First-principles data

compound  symmetry  case  theory  electronic density of states near the Fermi level (within about 0.2 eV) [states/eV per atom]  DOS spin polarization near EF [%]  maximum local spin moment [μB]
Fe3CoPtNi  P3m1  -0.75% biaxial strain in the (0001) plane  r2SCAN  0.580  -59.03  2.860